Computed values

formula, case, method, remark, result
silicon dangling bond with two silicon back bonds and one oxygen back bond near the interface of aluminum-doped HfO2 on SiO2/Si(001), "0.5 Å into the Si from interface 1, the upper (001) face of Si against SiO2, total charge 0, reaction: Si• + H2 → Si-H + H", r²SCAN, one path at one site in one model; the end is hardly a minimum; the same calculation in HSE06 missed its lab check, activation energy of the reverse reaction 0.00 eV; EFS − EIS 0.89 eV
singly coordinated O bonded to one Hf near the a-HfO2/monolayer WSe2 interface, "a-HfO2 side of interface 1, d = 1.3 Å", HSE06+D3(BJ), one site in one model; a metastable level; this method missed its lab check, ε(+1/0) − E_VBM (monolayer WSe2) 0.34 eV
amorphous Si3N4 surface bearing 4.3 fluorine atoms and 4.3 NH groups per square nanometer, "etch step (*N)2SiF2 + CF4(g) → (*N)SiF3 + *N(CF3) (CF4 breaking the Si-N back bond; once the site has reacted with 1 HF), site: Si, initial bonds: F 1.58 Å, F 1.58 Å, N 1.72 Å, N 1.74 Å, bond broken: 1.72 Å, cell area: 1.16 nm²", r2SCAN+rVV10, "one patch of a glass that a learned potential made; one site of one small amorphous model; the surface is metastable, as it has a lower form", "highest occupied orbital energy of the initial slab on the absolute vacuum scale -6.28 eV; slab conduction band minimum (CBM) including surface states, relative to vacuum, before reaction -2.10 eV; change in the slab's outward dipole per simulation cell on going from the unreacted surface to the saddle point 0.16 e Å; TS Hirshfeld charge (reacting N atom) -0.31 e"
reaction Ru(dmbd)(CO)* → Ru(dmbd)* + CO* on Ru(10-11), "dmbd: 2,3-dimethylbutadiene", r2SCAN+rVV10//rev-vdW-DF2, the same calculation in rev-vdW-DF2 missed its lab check, activation barrier relative to the adsorbed reactant 0.45 eV